Calculations on gaseous TiI2 with PBE0-D3(BJ) yield a Ti-I distance (centre to ligand) of 2.597 Å, an intrinsic atomic orbital charge on the central Ti of 0.94 e and a Bader charge on the central Ti of 1.29 e. With ωB97X-D3(BJ), we obtain for a ligand-transfer intermediate in the gas-phase reaction TiI4 + Al(CH3)3 → Ti(CH3)I3 + Al(CH3)2I (total spin 0, having both the existing and the new bonds) a Ti-I distance (bond that the reaction breaks) of 2.84 Å, a Ti-I Mayer bond order (bond that the reaction breaks) of 0.66, a Al-C distance (bond that the reaction breaks) of 2.00 Å, a Al-C Mayer bond order (bond that the reaction breaks) of 0.76, a Ti-C distance (bond that the reaction forms) of 2.49 Å and a Ti-C Mayer bond order (bond that the reaction forms) of 0.46.